GGA-PBEsol run on orthorhombic Pca2₁ HfO2, (011) film at -3% biaxial strain (remark: not checked against measurements) finished: tr(ε^S)/3 (static, relative) = 21.1, κ along the surface normal of the film (static, fixed strain) = 23.1, direction-averaged optical permittivity = 5.16, static dielectric constant along the long a axis at fixed strain = 18.1, κ along b (static, fixed strain) = 23.6, ε33^S (static, polar axis c) = 21.7
r2SCAN+rVV10 run on tetragonal (P42/nmc) HfO2 with Y on 6.25% of the cation sites, Si on 3.12% of the cation sites and compensating vacancies on 1.56% of the O sites, stress-free, one quasi-random Hf29Y2SiO63 cell (remark: this method missed its lab check) finished: tr(ε^S)/3 (static, relative) = 38.6, smallest eigenvalue of the static εr tensor at zero strain change = 21.0, second-largest principal static permittivity at constant strain = 40.9, maximum principal value of the clamped static dielectric tensor (constant strain) = 53.9
r2SCAN+rVV10 run on polar orthorhombic (Pca21) HfO2 with Al on 6.25% of the cation sites, compensating vacancies on 1.56% of the O sites and uncompensated vacancies on 1.56% of the O sites, stress-free, one quasi-random Hf30Al2O62 cell (remark: not checked against measurements) finished: tr(ε^S)/3 (static, relative) = 22.4, direction-averaged optical permittivity = 4.82, static dielectric constant along the long a axis at fixed strain = 19.5, κ along b (static, fixed strain) = 22.8, ε33^S (static, polar axis c) = 24.7
r2SCAN+rVV10 run on Ce-substituted ZrO2 with the tetragonal P42/nmc structure and an Ce cation fraction of 6.25%, clamped to the polar phase's (111) plane at +3% biaxial strain, in its own lowest orientation, one quasi-random Zr30Ce2O64 cell (remark: this method missed its lab check; the tetragonal cell is distorted, and is tetragonal only on average) finished: tr(ε^S)/3 (static, relative) = 31.4, static permittivity normal to the film at fixed strain, with its fourfold axis at about 55° to the film's normal = 26.7, smallest eigenvalue of the static εr tensor at zero strain change = 20.9, second-largest principal static permittivity at constant strain = 31.3, maximum principal value of the clamped static dielectric tensor (constant strain) = 42.0
LDA run on ferroelectric Pca21-phase ZrO2 with uncompensated V_O (1.56% of O sites), (001) film at 0% biaxial strain, Zr32O63 cell (remark: not checked against measurements) finished: tr(ε^S)/3 (static, relative) = 24.5, κ along the surface normal of the film (static, fixed strain) = 25.5, direction-averaged optical permittivity = 5.78, static dielectric constant along the long a axis at fixed strain = 21.5, κ along b (static, fixed strain) = 26.6, ε33^S (static, polar axis c) = 25.5
LDA run on monoclinic P21/c phase of HfO2 with 6.25 cat.% Sc, a compensating O-vacancy site fraction of 1.56% and an uncompensated one of 3.12%, stress-free, one quasi-random Hf30Sc2O61 cell (remark: not checked against measurements) finished: tr(ε^S)/3 (static, relative) = 17.7, direction-averaged optical permittivity = 5.46, smallest eigenvalue of the static εr tensor at zero strain change = 14.8, second-largest principal static permittivity at constant strain = 18.2, maximum principal value of the clamped static dielectric tensor (constant strain) = 20.0
LDA run on Hf0.5Zr0.5O2 in the polar orthorhombic Pca2_1 structure with Y replacing 6.25% of the cations and O vacancies on 1.56% (compensating) and 1.56% (uncompensated) of the O sites, stress-free, one quasi-random Hf15Zr15Y2O62 cell (remark: not checked against measurements) finished: tr(ε^S)/3 (static, relative) = 23.3, direction-averaged optical permittivity = 5.56, static dielectric constant along the long a axis at fixed strain = 20.1, κ along b (static, fixed strain) = 24.6, ε33^S (static, polar axis c) = 25.0
LDA run on anatase TiO2 supercell of 8 formula units with 2 In and 2 Ta substituting for Ti, lowest arrangement found, stress-free, space group P-1, the ideal anatase cell's axes a ≤ b, single domain at 0 K and fixed strain (remark: the same calculation in r2SCAN+rVV10 missed its lab check) finished: mean static relative permittivity = 39.4, static dielectric constant along a = 58.2, zero-frequency dielectric constant for E ∥ b = 43.2, c-axis static dielectric constant = 16.7
r2SCAN+rVV10 with PBEsol's Born charges and ε∞ run on a (001) superlattice of rutile TiO2 and SnO2, 2 and 2 cation planes in turn, stress-free, space group P-421m, the ideal rutile cell's axes a ≤ b, single domain at 0 K and fixed strain (remark: this method missed its lab check; undoped rutile TiO2 comes out much too soft) finished: mean static relative permittivity = 66.5, zero-frequency relative permittivity along the layer normal = 25.1, static dielectric constant along a = 87.2, zero-frequency dielectric constant for E ∥ b = 87.2, c-axis static dielectric constant = 25.1
r2SCAN+rVV10 run on Hf0.5Zr0.5O2:Tb (Pca2₁, 12.5% cation-site substitution, 3.12% of O sites vacant for charge balance), stress-free, one quasi-random Hf14Zr14Tb4O62 cell finished: tr(ε^S)/3 (static, relative) = 24.2, static dielectric constant along the long a axis at fixed strain = 20.6, κ along b (static, fixed strain) = 24.2, ε33^S (static, polar axis c) = 27.8
r2SCAN+rVV10 with PBEsol's Born charges and ε∞ run on rutile (110) TiO2/GeO2 SL, 1 and 3 cation planes in turn, stress-free, space group Pmmm, the ideal rutile cell's axes a ≤ b, single domain at 0 K and fixed strain (remark: this method missed its lab check; functionals disagree on whether it's polar; undoped rutile TiO2 comes out much too soft) finished: mean static relative permittivity = 75.6, zero-frequency relative permittivity along the layer normal = 18.4, static dielectric constant along a = 22.4, zero-frequency dielectric constant for E ∥ b = 22.4, c-axis static dielectric constant = 182
HSE run on P21/c Hf0.5Zr0.5O2 co-doped with 6.25% Ta on the cation sublattice and 3.12% N on the anion sublattice, stress-free, one quasi-random Hf15Zr15Ta2O62N2 cell finished: tr(ε^S)/3 (static, relative) = 18.6, smallest eigenvalue of the static εr tensor at zero strain change = 15.6, second-largest principal static permittivity at constant strain = 19.3, maximum principal value of the clamped static dielectric tensor (constant strain) = 20.7
LDA run on Hf0.5Zr0.5O2:Gd (6.25 cat%) in the monoclinic P21/c phase with compensating V_O on 1.56% of sites, stress-free, one quasi-random Hf15Zr15Gd2O63 cell finished: tr(ε^S)/3 (static, relative) = 18.2, smallest eigenvalue of the static εr tensor at zero strain change = 15.3, second-largest principal static permittivity at constant strain = 18.7, maximum principal value of the clamped static dielectric tensor (constant strain) = 20.5
LDA run on Zr-doped anatase TiO2 (1 Zr replacing Ti per 8 f.u.), (101) film at -2% biaxial strain, space group Cm, the ideal anatase cell's axes, single domain at 0 K and fixed strain (remark: the same calculation in r2SCAN+rVV10 missed its lab check) finished: mean static relative permittivity = 41.5, static k value in the film thickness direction = 62.3, static dielectric constant along a = 60.7, zero-frequency dielectric constant for E ∥ b = 39.6, c-axis static dielectric constant = 24.3
r²SCAN run on ferroelectric Pca21-phase Hf0.25Zr0.75O2 with uncompensated V_O (4.69% of O sites), stress-free, one quasi-random Zr24Hf8O61 cell (remark: not checked against measurements) finished: tr(ε^S)/3 (static, relative) = 24.6, direction-averaged optical permittivity = 5.61, static dielectric constant along the long a axis at fixed strain = 21.7, κ along b (static, fixed strain) = 26.4, ε33^S (static, polar axis c) = 25.8
GGA-PBEsol run on ZrO2, tetragonal, S.G. P42/nmc, clamped to the polar phase's (001) plane at 0% biaxial strain, in its own lowest orientation (remark: the same calculation in r2SCAN+rVV10 missed its lab check) finished: tr(ε^S)/3 (static, relative) = 56.8, strain-clamped static relative permittivity normal to the film, fourfold axis perpendicular to the film normal = 76.4, smallest eigenvalue of the static εr tensor at zero strain change = 19.0, second-largest principal static permittivity at constant strain = 74.9, maximum principal value of the clamped static dielectric tensor (constant strain) = 76.4
r2SCAN+rVV10 run on Ce-substituted Hf0.5Zr0.5O2 with the tetragonal P42/nmc structure and an Ce cation fraction of 25%, stress-free, one quasi-random Hf12Zr12Ce8O64 cell (remark: this method missed its lab check; the tetragonal cell is distorted, and is tetragonal only on average) finished: tr(ε^S)/3 (static, relative) = 50.7, smallest eigenvalue of the static εr tensor at zero strain change = 23.3, second-largest principal static permittivity at constant strain = 55.1, maximum principal value of the clamped static dielectric tensor (constant strain) = 73.6
LDA run on Hf0.5Zr0.5O2 in the polar orthorhombic Pca2_1 structure with Al replacing 6.25% and Ge replacing 3.12% of the cations, charge-balanced by vacancies on 1.56% of the O sites, stress-free, one quasi-random Zr15Hf14Al2GeO63 cell finished: tr(ε^S)/3 (static, relative) = 26.3, static dielectric constant along the long a axis at fixed strain = 19.9, κ along b (static, fixed strain) = 26.3, ε33^S (static, polar axis c) = 32.9
GGA-PBEsol run on HfO2:Gd (Pca2₁, 6.25% cation-site substitution, 1.56% of O sites vacant for charge balance), (111) film at -3% biaxial strain, one quasi-random Hf30Gd2O63 cell (remark: not checked against measurements) finished: tr(ε^S)/3 (static, relative) = 21.9, κ along the surface normal of the film (static, fixed strain) = 23.4, direction-averaged optical permittivity = 5.11, static dielectric constant along the long a axis at fixed strain = 19.0, κ along b (static, fixed strain) = 23.0, ε33^S (static, polar axis c) = 23.7
r2SCAN+rVV10 run on tetragonal (P42/nmc) Hf0.5Zr0.5O2 with Ba on 3.12% of the cation sites and compensating vacancies on 1.56% of the O sites, clamped to the polar phase's (111) plane at -1% biaxial strain, in its own lowest orientation, one quasi-random Zr16Hf15BaO63 cell (remark: this method missed its lab check; the tetragonal cell is distorted, and is tetragonal only on average) finished: tr(ε^S)/3 (static, relative) = 28.9, static permittivity normal to the film at fixed strain, with its fourfold axis at about 55° to the film's normal = 30.2, smallest eigenvalue of the static εr tensor at zero strain change = 26.0, second-largest principal static permittivity at constant strain = 29.2, maximum principal value of the clamped static dielectric tensor (constant strain) = 31.6
GGA-PBEsol run on P21/c HfO2 with 6.25% of the cations replaced by Ti, clamped to the polar phase's (111) plane at -2% biaxial strain, in its own lowest orientation, one quasi-random Hf30Ti2O64 cell (remark: not checked against measurements; the monoclinic phase is strongly distorted) finished: tr(ε^S)/3 (static, relative) = 22.3, εzz(0) at fixed strain, z along the film normal, long axis ≈55° and twofold axis ≈55° from z, z within its acute angle = 21.0, direction-averaged optical permittivity = 5.06, smallest eigenvalue of the static εr tensor at zero strain change = 15.8, second-largest principal static permittivity at constant strain = 21.6, maximum principal value of the clamped static dielectric tensor (constant strain) = 29.4
r2SCAN+rVV10 with PBEsol's Born charges and ε∞ run on rutile TiO2, (111) film at +1% biaxial strain, space group C2/c, the ideal rutile cell's axes a ≤ b, single domain at 0 K and fixed strain (remark: this method missed its lab check; its symmetry isn't settled; undoped rutile TiO2 comes out much too soft) finished: mean static relative permittivity = 372, static k value in the film thickness direction = 315, static dielectric constant along a = 277, zero-frequency dielectric constant for E ∥ b = 277, c-axis static dielectric constant = 560
GGA-PBEsol run on rutile cell of 8 TiO2 formula units with 2 Ti replaced with Ga and 1 O atom removed, lowest arrangement found, (101) film clamped to the lattice of RuO2, space group P1, the ideal rutile cell's axes, single domain at 0 K and fixed strain (remark: the same calculation in r2SCAN+rVV10 missed its lab check; for one orientation of the dopants; undoped rutile TiO2 comes out much too soft) finished: mean static relative permittivity = 80.8, static k value in the film thickness direction = 84.3, static dielectric constant along a = 107, zero-frequency dielectric constant for E ∥ b = 77.7, c-axis static dielectric constant = 57.3
r2SCAN+rVV10 with PBEsol's Born charges and ε∞ run on Ruddlesden-Popper-type Sr2TiO4 with hafnium substituting for 2 of the titanium atoms in 4 formula units, lowest arrangement found, stress-free, space group P21/c, the ideal Ruddlesden-Popper cell's axes a ≤ b, single domain at 0 K and fixed strain (remark: this method missed its lab check) finished: mean static relative permittivity = 31.2, static dielectric constant along a = 37.9, zero-frequency dielectric constant for E ∥ b = 37.9, c-axis static dielectric constant = 17.8
HSE run on monoclinic (P21/c) ZrO2 with Mg on 3.12% of the cation sites and Mo on 3.12% of the cation sites, stress-free, one quasi-random Zr30MgMoO64 cell finished: tr(ε^S)/3 (static, relative) = 20.0, smallest eigenvalue of the static εr tensor at zero strain change = 16.4, second-largest principal static permittivity at constant strain = 20.8, maximum principal value of the clamped static dielectric tensor (constant strain) = 22.8
LDA run on rutile cell of 8 TiO2 formula units with 2 Ti replaced with La and 1 O atom removed, lowest arrangement found, (001) film at 0% biaxial strain, space group P1, the ideal rutile cell's axes a ≤ b, single domain at 0 K and fixed strain (remark: the same calculation in r2SCAN+rVV10 missed its lab check; the rutile cell is partly reconstructed; undoped rutile TiO2 comes out much too soft) finished: mean static relative permittivity = 22.9, static k value in the film thickness direction = 24.8, static dielectric constant along a = 21.5, zero-frequency dielectric constant for E ∥ b = 22.2, c-axis static dielectric constant = 24.9
GGA-PBEsol run on Ruddlesden-Popper Ca3Hf2O7, (001) film at +2% biaxial strain, space group Cmc21, the ideal Ruddlesden-Popper cell's axes a ≤ b, single domain at 0 K and fixed strain (remark: not checked against measurements) finished: mean static relative permittivity = 26.0, static k value in the film thickness direction = 18.9, static dielectric constant along a = 29.5, zero-frequency dielectric constant for E ∥ b = 29.5, c-axis static dielectric constant = 18.9
r2SCAN+rVV10 run on tetragonal (P42/nmc) Hf0.5Zr0.5O2, clamped to the polar phase's (101) plane at -3% biaxial strain, in its own lowest orientation, one quasi-random Hf16Zr16O64 cell (remark: this method missed its lab check; functionals disagree widely) finished: tr(ε^S)/3 (static, relative) = 37.1, static permittivity normal to the film at fixed strain, with its fourfold axis at about 45° to the film's normal = 42.1, smallest eigenvalue of the static εr tensor at zero strain change = 16.7, second-largest principal static permittivity at constant strain = 37.7, maximum principal value of the clamped static dielectric tensor (constant strain) = 56.9
HSE run on cation–anion codoped Pca2₁ ZrO2 (La on 6.25% of cation sites, H on 3.12% of anion sites), stress-free, one quasi-random Zr30La2O62H2 cell finished: tr(ε^S)/3 (static, relative) = 25.1, static dielectric constant along the long a axis at fixed strain = 21.2, κ along b (static, fixed strain) = 26.7, ε33^S (static, polar axis c) = 27.3
r2SCAN+rVV10 with PBEsol's Born charges and ε∞ run on anatase TiO2 supercell of 8 formula units with 1 Ga and 1 P substituting for Ti, lowest arrangement found, stress-free, space group P1, the ideal anatase cell's axes a ≤ b, single domain at 0 K and fixed strain (remark: this method missed its lab check) finished: mean static relative permittivity = 29.2, static dielectric constant along a = 36.9, zero-frequency dielectric constant for E ∥ b = 35.0, c-axis static dielectric constant = 15.8
r2SCAN+rVV10 run on HfO2 in the monoclinic P21/c structure with 3.12% O-site vacancies, uncompensated, clamped to the polar phase's (111) plane at -2% biaxial strain, in its own lowest orientation, Hf32O62 cell (remark: not checked against measurements; the monoclinic phase is strongly distorted) finished: tr(ε^S)/3 (static, relative) = 21.1, εzz(0) at fixed strain, z along the film normal, long axis ≈55° and twofold axis ≈55° from z, z within its acute angle = 19.1, direction-averaged optical permittivity = 4.96, smallest eigenvalue of the static εr tensor at zero strain change = 15.0, second-largest principal static permittivity at constant strain = 20.2, maximum principal value of the clamped static dielectric tensor (constant strain) = 28.1
r2SCAN+rVV10 run on HfO2 in the polar orthorhombic Pca2_1 structure with W replacing 12.5% of the cations and 6.25% of the cation sites left empty for charge compensation, stress-free, one quasi-random Hf26W4O64 cell finished: tr(ε^S)/3 (static, relative) = 24.2, static dielectric constant along the long a axis at fixed strain = 20.4, κ along b (static, fixed strain) = 26.0, ε33^S (static, polar axis c) = 26.4